DFT results

Calculations on the (110) surface of Cs2NiO2 in I4/mmm (12.3 Å film) with PBE+U yield a largest local spin magnetic moment μ_spin of 1.433 μB.

With HSE06@PBE, we obtain for a 2D sheet of 2H ε-gallium monoselenide (4 layers) an electron affinity of 3.7 eV. As measured, GaSe (phase not stated) has an electron affinity of 3.35 eV.

Calculations on TaW2N3 in R32 with MACE-MPA-0 (machine-learned potential) yield a formation energy from the elements of -0.5 eV per atom.

Calculations on B substituting for N (site 1 of 3) in Hf4N3 in R3m (16.7% B) with TPSS (remark: doubtful: the average over energy may be far from the value at the Fermi level itself, and can even change the other way) yield a mean density of states in a window of roughly ±0.4 eV centred on EF of 0.517 states/eV per atom.